At the r2SCAN level, Zr36Ni11SnN12 [Pmm2] shows a formation enthalpy of -1.0 eV/atom.